DFT results

Calculations on substitutional Ge on the As site (Ge<sub>As</sub>) (site 3 of 6) in trigonal Al<sub>3</sub>GaB<sub>2</sub>As<sub>6</sub> in P3m1 (1 out of 24) with r2SCAN (remark: doubtful: the moment doesn't fit the electron count, so bands are partly filled on this k-mesh) yield a net spin moment of the cell of 0.552 μB and a largest spin moment on one atom of 0.115 μB.
With WC, we obtain for substitutional N on the O site (N<sub>O</sub>) (6-fold site) in orthorhombic rubidium strontium bismuth oxide (RbSr<sub>2</sub>BiO<sub>5</sub>) in Immm (1 out of 20) a net spin moment of the cell of 1 μB and a largest spin moment on one atom of 0.792 μB.
With r2SCAN+rVV10, we obtain for substitutional Br on the Cl site (Br<sub>Cl</sub>) (site 1 of 2) in rhombohedral sodium lead manganese chloride (Na<sub>2</sub>PbMnCl<sub>6</sub>) in R3 (1 out of 24) a net spin moment of the cell of 20 μB and a largest spin moment on one atom of 4.567 μB.
With r2SCAN+rVV10, we obtain for substitutional F on the O site (F<sub>O</sub>) (site 1 of 3) in orthorhombic CaSeO<sub>4</sub> in Cmce (1 out of 16) a net spin moment of the cell of 1 μB and a largest spin moment on one atom of 0.194 μB.
Calculations on a neutral Li vacancy (V<sub>Li</sub>) in rhombohedral lithium scandium lead oxide (LiScPb<sub>2</sub>O<sub>6</sub>) in R3 (40 atoms per supercell) with r2SCAN+rVV10 yield a net spin moment of the cell of 1 μB and a largest spin moment on one atom of 0.195 μB.
Calculations on neutral interstitial Cs (Cs<sub>i</sub>) in rhombohedral cesium lanthanum indium bromide (CsLaIn<sub>2</sub>Br<sub>6</sub>) in R3 (30 atoms per supercell) with MS1 yield a net spin moment of the cell of 0.994 μB and a largest spin moment on one atom of 0.261 μB.
Calculations on substitutional Co on the Zn site (Co<sub>Zn</sub>) in zincblende ZnS (Co doping level: 6.25%) with r2SCAN yield a net spin moment of the cell of 3 μB and a largest spin moment on one atom of 2.417 μB.
Calculations on substitutional Sn on the Se site (Sn<sub>Se</sub>) in rocksalt MgSe in Fm-3m (1 out of 27) with LDA yield a net spin moment of the cell of 2 μB and a largest spin moment on one atom of 0.843 μB.
With r2SCAN, we obtain for substitutional W on the Mo site (W<sub>Mo</sub>) in hexagonal intermetallic Mo<sub>2</sub>Ru<sub>3</sub>Ni in P-6m2 (W doping level: 12.5%) (remark: doubtful) a net spin moment of the cell of 3.254 μB.
With r2SCAN, we obtain for substitutional Cs on the Ba site (Cs<sub>Ba</sub>) in cubic Ba<sub>3</sub>GeO<sub>5</sub> in P-43m (1 out of 12) a net spin moment of the cell of 1 μB and a largest spin moment on one atom of 0.479 μB.
Calculations on substitutional Li on the Mg site (Li<sub>Mg</sub>) in orthorhombic ZnMgSiO<sub>4</sub> in Pmc2<sub>1</sub> (1 out of 4) with r2SCAN yield a net spin moment of the cell of 1 μB and a largest spin moment on one atom of 0.213 μB.
With rVV10, we obtain for triclinic Nb<sub>2</sub>Sb<sub>12</sub>Te<sub>21</sub> in P1 (pair in the close arrangement) a net spin moment of the cell of 2 μB, a largest spin moment on one atom of 0.679 μB and an interaction energy of the pair (negative for attraction) of -0.228 eV.
Calculations on substitutional Co on the Ga site (Co<sub>Ga</sub>) in wurtz-stannite GaCd<sub>2</sub>AgS<sub>4</sub> (1 out of 4) with r2SCAN yield a net spin moment of the cell of 4 μB and a largest spin moment on one atom of 2.584 μB.
Calculations on a neutral Pt-on-Sn antisite in CoPt9Sn2 in P4/mmm (24-atom cell) with r2SCAN (remark: not the ground state; doubtful) yield a net spin moment of the cell of 7.235 μB.
Calculations on Sr substituting for In in thortveitite-type In2Ge2O7 in C2/m (1 in 6) with PBEsol yield a net spin moment of the cell of 1 μB and a largest spin moment on one atom of 0.159 μB.
Calculations on substitutional N on the O site (N<sub>O</sub>) (site 2 of 3) in tetragonal potassium lanthanum titanium oxide (KLaTi<sub>2</sub>O<sub>6</sub>) in P4/mmm (N doping level: 16.7%) with LDA yield a net spin moment of the cell of 1 μB and a largest spin moment on one atom of 0.779 μB.
With r2SCAN, we obtain for substitutional Ba on the Lu site (Ba<sub>Lu</sub>) in C-type Lu<sub>2</sub>Si<sub>2</sub>O<sub>7</sub> (1 out of 6) a net spin moment of the cell of 1 μB and a largest spin moment on one atom of 0.159 μB.
Calculations on a neutral Sb vacancy (V<sub>Sb</sub>) in orthorhombic Li<sub>4</sub>Cs<sub>2</sub>AsSb in Pmm2 (32 atoms per supercell) with AM05 (remark: doubtful: the moment doesn't fit the electron count, so bands are partly filled on this k-mesh) yield a net spin moment of the cell of 0.746 μB and a largest spin moment on one atom of 0.008 μB.
With r2SCAN, we obtain for substitutional N on the O site (N<sub>O</sub>) (next to 3 Sc) in orthorhombic barium scandium oxide (BaSc<sub>2</sub>O<sub>4</sub>) in Cmcm (1 out of 24) a net spin moment of the cell of 1 μB and a largest spin moment on one atom of 0.696 μB.
With r2SCAN+D3(BJ), we obtain for substitutional Al on the Sn site (Al<sub>Sn</sub>) (site 2 of 2) in trigonal titanium tin sulfide (TiSn<sub>4</sub>S<sub>10</sub>) in P-3m1 (1 out of 16) a net spin moment of the cell of 0.999 μB and a largest spin moment on one atom of 0.092 μB.
Calculations on a neutral Ta-on-Al antisite in Ba2AlTaO6 in Fm-3m (40-atom cell) with PBEsol+SOC (remark: doubtful: the moment doesn't fit the electron count, so bands are partly filled on this k-mesh) yield a net spin moment of the cell of 0.891 μB, a largest spin moment on one atom of 0.279 μB and a largest orbital moment on one atom, in size of 0.049 μB.
Calculations on Sb substituting for Mg (next to 3 Se and 1 Te) in Mg2Cd4Se3Te3 in Cm (1 in 6) with r2SCAN yield a net spin moment of the cell of 1 μB and a largest spin moment on one atom of 0.389 μB.
With PBEsol+SOC, we obtain for substitutional Cd on the In site (Cd<sub>In</sub>) (site 2 of 2) in rhombohedral sodium scandium indium chloride (NaScIn<sub>2</sub>Cl<sub>6</sub>) in R3 (1 out of 8) a net spin moment of the cell of 0.997 μB, a largest spin moment on one atom of 0.344 μB and a largest orbital moment on one atom, in size of 0.000 μB.
Calculations on substitutional Eu on the La site (Eu<sub>La</sub>) in rhombohedral GaLaO<sub>3</sub> in R-3c (Eu doping level: 25%) with LDA yield a net spin moment of the cell of 6 μB and a largest spin moment on one atom of 6.127 μB.
With PBEsol, we obtain for neutral interstitial Ru (Ru<sub>i</sub>) in monoclinic RuK<sub>2</sub>F<sub>2</sub>Cl<sub>4</sub> in C2/m (36 atoms per supercell) (remark: doubtful: the moment doesn't fit the electron count, so bands are partly filled on this k-mesh) a net spin moment of the cell of 7.333 μB and a largest spin moment on one atom of 1.092 μB.
Calculations on substitutional Te on the Br site (Te<sub>Br</sub>) in tetragonal BaH<sub>5</sub>O<sub>3</sub>Br in P4/nmm (1 out of 4) with PBEsol+D3(BJ) yield a net spin moment of the cell of 1 μB and a largest spin moment on one atom of 0.420 μB.
With r2SCAN+D3(BJ)-ATM, we obtain for N substituting for O (next to 1 H and 1 P) in ferroelectric RbH2PO4 in Fdd2 (1 in 16) (remark: doubtful: the cell isn't fully relaxed) a net spin moment of the cell of 1 μB and a largest spin moment on one atom of 0.294 μB.
Calculations on neutral interstitial vanadium in trigonal indium manganese vanadium fluoride (InMnVF<sub>6</sub>) in P312 (27 atoms per supercell) with PBEsol yield a net spin moment of the cell of 26 μB and a largest spin moment on one atom of 4.277 μB.
With TM, we obtain for substitutional Sc on the Cr site (Sc<sub>Cr</sub>) in orthorhombic chromium manganese oxide (CrMnO<sub>4</sub>) in Cmcm (1 out of 6) (remark: not the ground state) a net spin moment of the cell of 27 μB and a largest spin moment on one atom of 3.863 μB.
With r2SCAN, we obtain for substitutional Ga on the Be site (Ga<sub>Be</sub>) in monoclinic strontium beryllium fluoride (SrBeF<sub>4</sub>) in P2<sub>1</sub>/c (1 out of 8) a net spin moment of the cell of 1 μB.
With r2SCAN+rVV10, we obtain for substitutional Mn on the Fe site (Mn<sub>Fe</sub>) in monoclinic lanthanum iron aluminum oxide (La<sub>2</sub>FeAlO<sub>6</sub>) in C2/m (1 out of 4) (remark: not the ground state) a net spin moment of the cell of 19 μB and a largest spin moment on one atom of 4.036 μB.
Calculations on substitutional Sb on the Te site (Sb<sub>Te</sub>) in monoclinic Ga<sub>2</sub>HgSe<sub>2</sub>Te<sub>2</sub> in C2 (1 out of 10) with PBEsol (remark: doubtful: the moment doesn't fit the electron count, so bands are partly filled on this k-mesh) yield a net spin moment of the cell of 0.654 μB and a largest spin moment on one atom of 0.131 μB.